First-principles data

* scission of surface-bound CNH2 into surface-bound NH2 and a carbon adatom on Ru(10-11): rev-vdW-DF2 C-N distance in the transition state (breaking bond) 2.14 Å, magnitude of the transition state's imaginary frequency (rigid slab) 388 cm-1, net Bader charge on the adsorbate in the transition state -0.82 e, zero-point correction to the forward barrier -0.10 eV